Calculated properties

Within PBEsol, wolframite-type GaTaO4 (-2% (010) biaxial strain) is found to have an electron effective mass of 0.91 m_e.
CuBiW2O8 [P1] (5 GPa) was studied in PBEsol (remark: doubtful), where its electron effective mass equals 1.39 m_e.
Within PBEsol, Cu6TaVTe8 [P-4m2] (+1% (110) biaxial strain) is found to have an electron effective mass of 1.11 m_e.
Cs3SO4H [P-43m] (-1% uniaxial strain along [111]) was studied in HSE06, where its electron effective mass equals 0.54 m_e.
Within revTPSS, GeBr4 [C2/c] (at 8 GPa) is found to have an electron effective mass of 0.99 m_e.
LaLuAl2O6 [P4/mmm] was studied in vdW-DF2, where its electron effective mass equals 0.68 m_e.
LiTiIrSn [F-43m] was studied in HSE06 (remark: doubtful), where its electron effective mass equals 1.45 m_e.
C18H16N4O2 [P-1] was studied in rVV10 (remark: doubtful), where its electron effective mass equals 4.77 m_e.
YLu2NbO7 [Cmcm] was studied in EV93 (remark: doubtful), where its electron effective mass equals 2.17 m_e.
CaO [P63/mmc] was studied in PBEsol, where its electron effective mass equals 0.80 m_e. In experiments on CaO (phase not stated), the electron mass is 0.68 m_e (700 to 800 K, polaron, Hall mobility).
C56H62Ge2 [P-1] was studied in LDA, where its electron effective mass equals 2.06 m_e.
C12H4N2Se2 [P-1] was studied in SG4, where its electron effective mass equals 1.85 m_e.
Within PBEsol, CsGeSbI6 [P312] is found to have an electron effective mass of 0.53 m_e.
Pb5S2SeTe2 [I4mm] (+2.4% biaxial strain in the (110) plane, other dimensions held) was studied in r2SCAN, where its electron effective mass equals 1.38 m_e.
Within HSEsol, In3BP4 [Amm2] is found to have an electron effective mass of 0.13 m_e.
Within r2SCAN, SrZrN2 [I-42d] (4.5 GPa) is found to have an electron effective mass of 0.67 m_e.
Within r²SCAN+D3(BJ), C4H6N4O3S2 [P-1] (-0.5% biaxial strain in the (100) plane) (remark: doubtful) is found to have an electron effective mass of 3.09 m_e.
Within optB88-vdW, Bi2Te3 [P21/m] is found to have an electron effective mass of 0.12 m_e. Measurements on Bi2Te3 (tetradymite, R-3m) find an electron mass of 0.58 m_e (density-of-states).
Nb2SbO7F [Cmmm] (-3% (001) biaxial strain) was studied in r2SCAN, where its electron effective mass equals 0.74 m_e.
Within rVV10, C2H3N [P21/c] is found to have an electron effective mass of 2.15 m_e.
Al4AsP3S8Se8 [C2] was studied in HSE06, where its electron effective mass equals 0.81 m_e.
monoclinic ZrO2 [P21/c] (+4.5% shear strain between [100] and [010]) was studied in HSE06, where its electron effective mass equals 1.94 m_e.
Within HSE06, Cs3KRb2O6 [Imm2] (+2.4% biaxial strain in (001), no Poisson relaxation) is found to have an electron effective mass of 0.69 m_e.
Within rVV10, C22H12S2 [P21] (applied [010]–[100] shear of +4.5%) (remark: doubtful: the cells may differ in a second way, such as a distortion that only some of them made, so their differences needn't come from the stated change) is found to have an electron effective mass of 1.57 m_e.